Computed values

formula & space group & case & method & result \\
\hline
HoPd5Si & No. 123 & (112) surface plane & DFT-r2SCAN & surface energy 1.63 J/m2 \\
tetragonal bismuth indium telluride (BiIn$_3$Te$_4$) & I4/mmm & - & r2SCAN+rVV10 & net moment 0.00 μB/atom \\